Simulation summary

Calculations on V2PdCu [P4/mmm] (+4.5% shear strain between [001] and [110]) with mBEEF yield a mean density of states in a window of roughly ±0.2 eV centred on E$_F$ of 0.812 states/eV per atom, a ⟨v$_F$⟩ of 3.342 10⁵ m/s, a ΔE vs. the undeformed cell of 10.10 meV/atom and a shear stress σ$_s$ of 5.491 GPa.
Calculations on ZrSn2S2Te2Se2 [C2/m] with rev-vdW-DF2 yield a mean density of states in a window of roughly ±0.2 eV centred on E$_F$ of 0.294 states/eV per atom.
Calculations on ScPt$_2$Cd [P4/mmm, No. 123] (pressure: 10 GPa) with SCAN yield a mean density of states in a window of roughly ±0.2 eV centred on E$_F$ of 0.237 states/eV per atom and a ⟨v$_F$⟩ of 8.790 10⁵ m/s.
Calculations on Ag$_6$ZnGa [P-6m2, No. 187] (pressure: 9 GPa) with BLYP (remark: doubtful: the k-mesh, or the interpolation on it, may be too coarse) yield a mean density of states in a window of roughly ±0.2 eV centred on E$_F$ of 0.273 states/eV per atom.
Calculations on TaMoSi$_2$C$_4$ [P3m1, No. 156] with LDA yield a mean density of states in a window of roughly ±0.2 eV centred on E$_F$ of 0.408 states/eV per atom.
Calculations on IrCo$_3$Al$_4$ [P4/mmm, No. 123] with r2SCAN yield a mean density of states in a window of roughly ±0.2 eV centred on E$_F$ of 0.443 states/eV per atom, a G$_{VRH}$ of 133.5 GPa, a Young's modulus (Voigt–Reuss–Hill average) of 330.8 GPa, a second-order elastic constant C$_{11}$ of 348.6 GPa, a second-order elastic constant C$_{12}$ of 152.8 GPa and a second-order elastic constant C$_{13}$ of 131.4 GPa.
Calculations on InFeIr$_2$ [Fm-3m, No. 225] (in the MgFeIr$_2$ lattice) with HSE06 yield a mean density of states in a window of roughly ±0.2 eV centred on E$_F$ of 0.392 states/eV per atom, an electron spin polarization in an energy window around E$_F$ of -25.24 % and a max. atomic spin moment m$_s$ of 3.550 μ_B.
Calculations on Ag2CuInS4 [I-42m] (+1.6% biaxial strain in the (001) plane) with PBEsol (remark: doubtful: the average over energy may be far from the value at the Fermi level itself, and can even change the other way) yield a mean density of states in a window of roughly ±0.2 eV centred on E$_F$ of 0.677 states/eV per atom.
Calculations on LaNiSb [P63/mmc] with OFR2 yield a mean density of states in a window of roughly ±0.2 eV centred on E$_F$ of 0.471 states/eV per atom.
With r2SCAN, we obtain for WPt$_4$Cu$_3$ [I4/mmm, No. 139] a mean density of states in a window of roughly ±0.2 eV centred on E$_F$ of 0.442 states/eV per atom.
With MS0, we obtain for Cu$_2$AgSb [P4/mmm, No. 123] a mean density of states in a window of roughly ±0.2 eV centred on E$_F$ of 0.287 states/eV per atom.
With PBEsol, we obtain for MnPtCo$_3$Ni$_3$ [Amm2, No. 38] a mean density of states in a window of roughly ±0.2 eV centred on E$_F$ of 1.217 states/eV per atom, an electron spin polarization in an energy window around E$_F$ of -32.88 % and a max. atomic spin moment m$_s$ of 3.022 μ_B.
Calculations on FeTe$_3$ [P2$_1$/m, No. 11] with r2SCAN+rVV10 yield a mean density of states in a window of roughly ±0.2 eV centred on E$_F$ of 0.570 states/eV per atom.
Calculations on Sr$_2$RuFeO$_6$ [C2/m, No. 12] (uniaxial strain ε = +0.5% along [100]) with PBEsol yield a mean density of states in a window of roughly ±0.2 eV centred on E$_F$ of 0.479 states/eV per atom, an electron spin polarization in an energy window around E$_F$ of 28.16 % and a max. atomic spin moment m$_s$ of 2.843 μ_B.
Calculations on CePt2Zn3 [P6/mmm] (-2% biaxial strain in the (0001) plane) with TASK yield a mean density of states in a window of roughly ±0.2 eV centred on E$_F$ of 1.024 states/eV per atom, an electron spin polarization in an energy window around E$_F$ of 58.24 % and a max. atomic spin moment m$_s$ of 0.645 μ_B.
With LDA, we obtain for WC-type niobium(III) nitride a mean density of states in a window of roughly ±0.2 eV centred on E$_F$ of 0.129 states/eV per atom.